Computed values

compound	space group	functional	result
InGeTe(0001) surface	R-3m	r²SCAN+rVV10	γ_surf 0.13 J m-2
Hf6ScMgLi7N12	C2	r2SCAN	heat of formation -1.55 eV atom⁻¹